Simulation summary

According to LAK on r2SCAN geometries, an O atom (bonded to 4 In; 3.46 Å from the defect) at an O vacancy holding one H (charge -1; as H on metal; the missing O was bonded to 4 In; nearest metals In at 1.7 Å, In at 2.3 Å, In at 2.4 Å, In at 2.7 Å and In at 3.2 Å) in amorphous In-Ga mixed oxide with a molar In-to-Ga ratio of 3:1 (remark: such values missed their lab check; a learned potential made the glass; it may ionize in a larger cell; metals trap two of the electrons, and in HSE06 such forms are almost never as stable as charge +1; the sign means little, as η is near 1) has a quadrupole coupling C_Q of ¹⁷O of 2.05 MHz. At the DFT-r2SCAN level, an O atom (bonded to 3 In; 3.31 Å from the defect) at an O vacancy holding one H (charge +1; as H on metal; the missing O was bonded to 1 In and 2 Ga; nearest metals In at 1.6 Å, Ga at 1.9 Å, Ga at 3.2 Å, In at 3.2 Å and Ga at 3.3 Å) in amorphous In-Ga oxide (In:Ga = 2:1) (remark: not checked against measurements; a learned potential made the glass; includes a lasting rearrangement of the glass; without the cell's charged background, about 0.2 eV higher per unit of positive charge; with the core hole its sign may differ) shows an initial-state O 1s binding-energy shift (relative to its element's mean in the defect-free film) of -0.21 eV and an initial-state O 1s binding-energy shift (relative to the same atom without the defect) of -0.10 eV. According to DFT-r2SCAN, an O atom (bonded to 1 Ga and 2 Zn; 3.54 Å from the defect) at an O vacancy (charge 0; the missing O was bonded to 4 Zn; nearest metals Zn at 1.6 Å, Zn at 1.7 Å, Zn at 1.9 Å, Zn at 2.4 Å and Zn at 3.1 Å) in amorphous Ga-Zn oxide (Ga:Zn = 1:5) (remark: not checked against measurements; a learned potential made the glass; with the core hole its sign may differ) has an initial-state O 1s binding-energy shift (relative to its element's mean in the defect-free film) of -0.45 eV and an initial-state O 1s binding-energy shift (relative to the same atom without the defect) of -0.10 eV. According to r2SCAN+rVV10, SiMe3Cl adsorbed on bare 4H-SiC(11-20) (coverage 0.93 per nm², reacted: split into SiC2H6Cl (on C and Si) and CH3 (on Si), 1 Si-C bond opened) (remark: this method missed its lab check; other products may be lower) has a reactive adsorption energy from the gas (negative if exothermic) of -3.15 eV. At the r2SCAN on r2SCAN+rVV10 geometries level, an N atom (in C4H12HfN2; bonded to 2 C and Hf, and to Ti of the surface) of the adsorbed product of the step Hf(NMe2)3* → Hf(NMe2)2* + NMe2* (earlier: Hf(NMe2)4 dissociates at its bond to NMe2) on bare TiN(100) (coverage 0.86 per nm²) (remark: the program warned about the relaxation's electronic state; the product may have lower forms) shows a Bader charge of N (ground state) of -1.31 e, a Bader charge of N (with the core hole, counting its charge) of -1.22 e and an adsorbate's gain of Bader electrons with the core hole (which overstates the charge transfer) of 0.68. At the ωB97X-D3(BJ) level, the gas-phase silylation MoCl5 + SiHCl3 → Mo(SiCl3)Cl4 + HCl (remark: an atom bridges the metal and another atom in the product) shows a Mo-Si distance (new bond in the first product) of 2.50 Å, a Mo-Si Mayer bond order (new bond in the first product) of 0.90 and a Hirshfeld charge on the Mo in the first product of 0.51 e. According to DFT-r2SCAN, the (Al_{Hf} + V_{O}) complex in baddeleyite-type HfO₂ (4-fold Hf-coordinated O site, mean distance 2.20 Å, total magnetic moment 0 μB for q = -1 and 1 μB for q = -2) (remark: the pair isn't bound at some charges; one charge would lose its carrier to a band; the host also self-traps holes; such values missed their lab check) has an emission width at 0 K (hole capture at charge -2) of 0.47 eV. According to DFT-HSE06, the point defect Mn_{Zr} in monoclinic ZrO₂ in P2₁/c (spin magnetic moments of 1 and 2 μB in charge states +2 and +1, respectively) (remark: the spin is unsure; may be a broken-symmetry spin state; the host also self-traps holes; such energies were too low in their lab check) has a vertical photoionization energy (hole release from charge +2) of 1.43 eV. At the rev-vdW-DF2 level, SiHCl₃* → SiCl₃* + H* on F-precovered, Si-terminated NbSi₂(101̄2) (16.3 F/nm²) (supercell area of 1.53 nm²) (remark: this method missed its lab check on clean surfaces' barriers; the layer has a lower arrangement that the search missed; the barrier may be too high, as the path starts above the reactants' lowest state; the surface itself rearranges; the layer rearranges into a higher form than its reference, and a lower one may exist; may include a further rebuilding of the surface) shows an energy of the transition state relative to the gas-phase reactant of 3.14 eV. At the PBEsol with a finer k-mesh on r2SCAN+rVV10 geometries level, a short-circuited capacitor of orthorhombic Pca2_1 Hf₀.₅Zr₀.₅O₂(001) with ZrN(001) electrodes (d = 8 cation planes, ordered cation sublattice, B1-phase ZrN strained to be commensurate with the film, one domain, abrupt junctions, P referred to the cubic fluorite parent phase) (remark: the same calculation in HSE06 missed its lab check) shows an electron barrier (interface that the polarization points away from) of 1.02 eV, an electron barrier (interface that the polarization points toward) of 1.00 eV, a hole barrier (interface that the polarization points away from) of 3.03 eV and a hole barrier (interface that the polarization points toward) of 3.04 eV. According to transition-state theory with Eckart tunneling on PW6B95-D3(BJ)//ωB97X-D3(BJ), the gas-phase silylation Sc(Me-amd)3 + SiH4 → Sc(Me-amd)2(SiH3) + HMe-amd (HMe-amd: N,N'-dimethylacetamidine, Me-amd: N,N'-dimethylacetamidinate) (remark: not checked against measurements) has a log10 of the rate constant in cm³ molecule⁻¹ s⁻¹ (100 °C, high-pressure limit) of -28.5, a log10 of the rate constant in cm³ molecule⁻¹ s⁻¹ (200 °C, high-pressure limit) of -24.0, a log10 of the rate constant in cm³ molecule⁻¹ s⁻¹ (300 °C, high-pressure limit) of -22.0 and a log10 of the rate constant in cm³ molecule⁻¹ s⁻¹ (400 °C, high-pressure limit) of -20.6. At the PBEsol (partly with r2SCAN force constants) + T-matrix and Boltzmann transport level, Cr on Ge's site in diamond-cubic Ge in Fd-3m (neutral, 2 unpaired electrons) (remark: the same calculation in r2SCAN missed its lab check; leaves out scattering by the defect's spin or reorientation; from a small supercell, whose images affect the defect strongly; the host's gap nearly or wholly closes in this functional; sensitive to a small gap between the defect's levels) shows a lattice thermal conductivity at 300 K (1e17 defects/cm³) of 49.8 W/(m K), a lattice thermal conductivity at 300 K (1e18 defects/cm³) of 49.2 W/(m K), a lattice thermal conductivity at 300 K (1e19 defects/cm³) of 44.6 W/(m K), a lattice thermal conductivity at 300 K (1e20 defects/cm³) of 30.1 W/(m K) and a lattice thermal conductivity at 300 K (1e21 defects/cm³) of 13.4 W/(m K).